Calculated properties

gas-phase dissociation IrCp(PF3)⁻ → Ir(PF3) + Cp⁻
functional: ωB97M-V//ωB97X-D3(BJ)
remark: not checked against measurements
dissociation energy at 0 K: 3.22 eV